DFT results

According to MACE-MPA-0 (machine-learned potential), the (010) VCrH surface (Cm, No. 8) (5.8 Å slab) has a surface energy of 2.72 J/m2.